We ran r2SCAN meta-GGA on LiNb3O8 in C2/c and found that its average high-frequency dielectric constant is 5.193 and its mean long-wavelength refractive index is 2.279.
We ran r2SCAN meta-GGA on orthorhombic Al5PAs2Sb2 in Imm2 and found that its hole effective mass mh* harmonically averaged over directions is 0.351 m₀.
We ran PBEsol+SOC on rhombohedral lanthanum ferrite and found that its net magnetic moment μ is 0.73 μB per atom. As measured, LaFeO3 (orthorhombic perovskite, Pnma) has a saturation moment per atom of 0.0088 μB (single crystal, in a saturating field, weak ferromagnetic moment of canted antiferromagnet, bulk).
We ran r2SCAN meta-GGA on cubic TlPN2 in Fd-3m and found that its volume is 13.1 Å³ per atom.